Compound; Space group; Case; Functional; Remark; γ_surf [J/m^2]
L12 TiCo3; Pm-3m; (311) surface, 6.4 Å film; PET-OMat-S (machine-learned potential); -; 2.57
orthorhombic-I hafnium oxide; -; (010) facet, 5.0 Å thick film; PET-OMAD-S (machine-learned potential); -; 1.76
Zr5Mo; P4/mmm, No. 123; (101) facet, 12.7 Å thick film; r²SCAN+SOC; doubtful: it includes the strain energy of another functional's geometry; 1.89
TiNbPdZn; P4mm, No. 99; (110) facet, 5.9 Å thick film; vdW-DF-cx; doubtful: it includes the strain energy of another functional's geometry; 2.24
copper disulfide (CuS2); R-3m, No. 166; (10-10) facet, 8.4 Å thick film; SOGGA; doubtful: it includes the strain energy of another functional's geometry; 0.47
Nb3MoCN2; Immm, No. 71; (100) facet, 4.4 Å thick film; DFT (PBEsol); -; 1.77
MoFe2Pt3; P4/mmm, No. 123; (110) facet, 3.8 Å thick film; DFT-LDA; doubtful: it includes the strain energy of another functional's geometry; 2.98
Ti5Ru4Zn; P4/mmm, No. 123; (101) facet, 9.0 Å thick film; r²SCAN+rVV10; doubtful: it includes the strain energy of another functional's geometry; 3.15
Ti2WGe2; P4/mbm, No. 127; (101) facet, 12.3 Å thick film; DFT (PBEsol); -; 2.32
ordered SnSe0.25Te0.75; P2/c, No. 13; (010) facet, 8.8 Å thick film; DFT (PBEsol); -; 0.32
Y2Ni3B6; Cmmm, No. 65; (010) facet, 12.9 Å thick film; MS-PBEl; doubtful: it includes the strain energy of another functional's geometry; 2.94
Pt2Au; I4/mmm, No. 139; (110) facet, 9.9 Å thick film; optB88-vdW; doubtful: it includes the strain energy of another functional's geometry; 1.78